Calculated properties

compound, symmetry, system, theory, remark, result, observed
Cu₆PtPdMg₄, No. 166, 1 + 1 superlattice, hybrid DFT (HSE06), -, calculated band-gap energy 0.00 eV, -
CuTlO₂, No. 194, -, DFT-PBEsol, -, average DOS within approximately ±0.4 eV of the Fermi level 0.718 states/eV per atom, -
Au₄PdSr, No. 187, -, MS-B86bl, doubtful: it includes the strain energy of another functional's geometry, formation enthalpy -0.52 eV per atom, -
Ga₂Ti₄GeC, No. 164, 1 + 1 superlattice, DFT (r2SCAN), -, ρ 5.718 g cm⁻³; average distance from each atom to its closest neighbor 2.511 angstrom; lattice parameter a 3.016 angstrom; cell length c 15.32 angstrom; average distance d_avg from C to the 6 nearest atoms 2.096 angstrom; average distance d_avg from Ge to the 6 nearest atoms 2.756 angstrom, -
ZnAlAu, No. 123, 2 + 2 superlattice, DFT-PBEsol, -, calculated band-gap energy 0.00 eV, -
KLuF₄, No. 123, -, DFT-PBEsol, -, ρ 5.496 g cm⁻³; average distance from each atom to its closest neighbor 2.321 angstrom; lattice parameter a 3.773 angstrom; cell length c 6.155 angstrom; average distance d_avg from Lu to the 8 nearest atoms 2.259 angstrom, KLuF4 (phase not stated): density 5.2 g/cm³
IrCoLiSi, No. 216, 1 + 1 superlattice, rMS-RPBEl, -, average DOS within approximately ±0.4 eV of the Fermi level 0.378 states/eV per atom, -
NbP2, C2/m, -, PET-MAD-S 1.6 (machine-learned potential), -, formation enthalpy -0.76 eV per atom, -
WSTe, -, "sheet, two layers, parallel, S over W", DFT (LDA), -, adhesion energy between the two layers 0.242 J/m^2, -
SnTiS₄, No. 115, 2 + 2 superlattice, DFT (LDA), doubtful: the gap is so narrow that the bands may be inverted, electron effective mass m* 0.41 m_e, -
Lu₂SrH₈, No. 123, -, SOGGA, -, calculated band-gap energy 0.00 eV, -
WVLa₂N₄, No. 51, 2 + 2 superlattice, DFT-PBEsol, -, average DOS within approximately ±0.4 eV of the Fermi level 0.344 states/eV per atom; Hill shear modulus 130.3 GPa; polycrystalline Young's modulus (Hill) 319.6 GPa; VRH Poisson's ratio 0.226; polycrystalline longitudinal sound velocity 6.518 km/s; shear sound speed (polycrystalline) 3.876 km/s, -
TiRh2, C2/m, -, hybrid DFT (HSE06), -, formation enthalpy -0.86 eV per atom, -
BaSrIn2Sn2H2, Pc, 2 + 2 superlattice, r2SCAN+D3(BJ), doubtful: it includes the strain energy of another functional's geometry, formation enthalpy -0.56 eV per atom, -
GaAl₂InAs₂Sb₂, No. 1, -, PET-OMat-S (machine-learned potential), -, compression modulus 51 GPa, -
Mn2FeGa, P4/mmm, -, DFT (r2SCAN), doubtful: it relaxed to a cell whose proportions differ from the given one's by over 8%, formation enthalpy -0.13 eV per atom, -
Al₂Ti₂PtRh₂, No. 160, 1 + 1 superlattice, HISS+SOC, -, calculated band-gap energy 0.97 eV, -
Cu₂Co, No. 63, -, hybrid DFT (HSE06), -, average DOS within approximately ±0.4 eV of the Fermi level 0.292 states/eV per atom; spin polarisation in the vicinity of the Fermi level -23.45 %; max. atomic spin moment ms 2.030 μB, -
In₃AuPd, No. 13, 2 + 2 superlattice, DFT (r2SCAN), -, average DOS within approximately ±0.4 eV of the Fermi level 0.290 states/eV per atom, -
Al₂Lu₆CO, No. 123, 1 + 1 superlattice, vdW-DF-C09, -, average DOS within approximately ±0.4 eV of the Fermi level 0.456 states/eV per atom, -
MnFeW2P4, P-3m1, 1 + 1 superlattice, PET-OMat-S (machine-learned potential), -, compression modulus 180 GPa, -
pyrite-type iridium dioxide, -, -, DFT (r2SCAN), -, formation enthalpy -0.86 eV per atom, IrO2 (P42/mnm): formation enthalpy -240.2 kJ/mol
Re₂VNbB₄, No. 38, -, DFT (r2SCAN), -, average DOS within approximately ±0.4 eV of the Fermi level 0.400 states/eV per atom, -
Cr2FeGa, Immm, -, SevenNet-0 (machine-learned potential), -, Debye temperature (elastic) 437.3 K, -